DFT results

InPdZrMg (F4̄3m); PBEsol; density: 7.401 g/cm³; mean distance to the nearest neighbour: 2.906 Å; lattice constant a: 6.711 Å; mean distance from the In site to its 8 nearest neighbours: 2.906 Å
Sn₂Cu₂AgAu₂ (C2/m); HSE06 (remark: doubtful: it includes the strain energy of another functional's geometry); energy of formation: 0.01 eV per atom